DFT results

cesium hexabromoselenate (Fm-3m)
functional: DFT (r2SCAN)
density: 4.257 g/cm³
mean distance to the nearest neighbour: 2.874 Å
lattice constant a: 10.88 Å
mean distance from the Se site to its 6 nearest neighbours: 2.596 Å